DFT results

Calculations on Al1 In1 Sc2 Se6 [Cm] with HSE06+D3 (remark: doubtful: this method may have relaxed the cell to another structure than the given one) yield a computed band gap of 1.48 eV.